First-principles data

According to DFT (r2SCAN), ordered Mg0.1Zn0.3Cd0.6S0.2Te0.8 (P1) has a crystallographic density Dx of 5.352 g/cm³, a nearest-neighbor distance averaged over all atoms of 2.607 Å, an a of 7.657 Å, a unit cell dimension b of 7.657 Å, a c lattice constant of 11.73 Å and an average distance between each Mg atom and its closest neighbour of 2.443 Å.
At the SevenNet-0 (machine-learned potential) level, Y6Ni3PtAg6 (P-6) shows a GH of 16.65 GPa, an E_Hill of 46.49 GPa, a largest normal-mode wavenumber at the simulation cell's Brillouin-zone center of 162.6 1/cm, an Y3Pt2Ag3–Y3Ni2Ag3 mixing energy (P-62m endmembers as reference) of 1.415 meV atom⁻¹, a Voigt-Reuss-Hill Poisson ratio ν_VRH of 0.396 and a longitudinal sound velocity vl (polycrystalline) of 3.553 km s⁻¹.